* Ti–O bond cleavage in Ti(OH)3-OTi(OH)3 (a cluster model of TiO2) by NH3 in aqueous solution, 3 additional explicit waters, etchant concentration 1 mol/L, via initial coordination of the entering group to the metal: B3LYP-D4/C-PCM (remark: this method missed its lab check; the metal has fewer neighbors than in many solids, so may react far more easily than its film; the metal may hold too few waters; ωB97M-V's barriers on metals are below measured ones; forms with a further bridge, which can be much lower, were left out) ΔG at 25 °C from the lower to the upper of the two points defining the ωB97M-V barrier 72.1 kJ/mol